DFT results

Crystal; System; Theory; Remark; Result
aminated m-HfO2(001) (3.8 μ-NH2 and 3.8 μ-OH per nm²); "reaction C6H6N* + H* → aniline at a full inhibitor layer of aniline (bound by aniline + NH2* → C6H6N* + NH3; 3.8 per nm²), slab cell with a surface area of 1.06 nm²"; transition-state theory on ωB97M-V//r²SCAN+rVV10; "r2SCAN+rVV10 missed its lab check on layers' densities and losses; the slab has a lower form"; "Arrhenius activation energy E_a,f of the forward step, T = 250 °C 0.82 eV; log10 of the forward rate constant in s⁻¹ at 250 °C 5.5; log10(k_−1/s⁻¹) for the reverse step at 250 °C 5.2; −k_B d ln k_des/d(1/T) of the gaseous product at 250 °C 1.74 eV; log10 of the desorption rate constant of the gaseous product in s⁻¹ at 250 °C 1.2"
clean (100)-oriented TiN surface; "Mo(CO)6 adsorbed on a full inhibitor layer of HCOOH (bound by HCOOH → CHO2* + ½ H2; 5.6 per nm²), slab cell with a surface area of 1.78 nm²"; rev-vdW-DF2//r²SCAN+rVV10; "not checked against measurements; its electronic state is in doubt"; molecular E_ads, negative for exothermic adsorption -0.24 eV